Computed values

With r2SCAN meta-GGA, we obtain for GaGeLi3O5 (No. 12) a hydrogenic donor ionization energy ED of 42.09 meV, an effective Bohr radius of a hydrogenic donor of 11.3 Å and a static permittivity εs in the screened Coulomb potential of a point charge of 15.0. Calculations on Ca2H6Ru (No. 225) with r2SCAN meta-GGA yield a hydrogenic donor ionization energy ED of 114.49 meV, an effective Bohr radius of a hydrogenic donor of 6.1 Å and a static permittivity εs in the screened Coulomb potential of a point charge of 10.9. With r2SCAN meta-GGA, we obtain for cubic perovskite CaH3K a hydrogenic donor ionization energy ED of 50.06 meV, an effective Bohr radius of a hydrogenic donor of 8.5 Å and a static permittivity εs in the screened Coulomb potential of a point charge of 17.4. With r2SCAN meta-GGA, we obtain for CKO3Tl (No. 15) a hydrogenic donor ionization energy ED of 144.63 meV, an effective Bohr radius of a hydrogenic donor of 4.4 Å and a static permittivity εs in the screened Coulomb potential of a point charge of 13.7. With r2SCAN meta-GGA, we obtain for GaAlO3 (Pna21) a hydrogenic donor ionization energy ED of 44.55 meV, an effective Bohr radius of a hydrogenic donor of 13.6 Å and a static permittivity εs in the screened Coulomb potential of a point charge of 11.8. Calculations on alpha-GaO(OH) (Pnma) with r2SCAN meta-GGA yield a hydrogenic donor ionization energy ED of 54.26 meV, an effective Bohr radius of a hydrogenic donor of 13.2 Å and a static permittivity εs in the screened Coulomb potential of a point charge of 10.0. With r2SCAN meta-GGA, we obtain for GaO6SbZr (No. 149) a hydrogenic donor ionization energy ED of 49.36 meV, an effective Bohr radius of a hydrogenic donor of 7.6 Å and a static permittivity εs in the screened Coulomb potential of a point charge of 19.0.